crystal; space group; system; functional; remark; dislocation line energy (core + elastic) [eV/Å]
GaAs; F-43m; perfect screw dislocation, Burgers vector 1/2⟨110⟩, line along ⟨110⟩, core structure: shuffle set, in the middle of a six-membered ring, dipole array with cores 20 Å apart; HSE06 on r2SCAN geometries; not checked against measurements; 0.837